Simulation summary

[r2SCAN+rVV10] LaAgZnAs2 (space group P3m1): net magnetic moment μ = 0.00 Bohr magnetons per atom